- monoclinic HfO2 in P21/c, Sr on Hf's site next to interstitial F, charge -3, atom: Sr with 7 O at 2.31 to 2.52 Å and 1 F at 2.48 Å, part of the defect: PBEsol ΔSCF on r2SCAN geometries (remark: such values missed their lab check, which had only other elements) core-level Sr 3d binding-energy shift (relative to Sr on Hf's site at charge -2) 0.09 eV
- ZrHfO4 in Pc, monoclinic, complex formed by a strontium-for-hafnium substitution and a hydrogen interstitial (Sr_Hf–H_i), polar orthorhombic phase, Hf and Zr in alternate (001) planes, charge -3, atom: Sr with 7 O at 2.34 to 2.51 Å and 1 H at 2.40 Å, part of the defect: PBEsol ΔSCF on r2SCAN geometries (remark: such values missed their lab check, which had only other elements) core-level Sr 3d binding-energy shift (relative to Sr on Hf's site at charge -2) 0.09 eV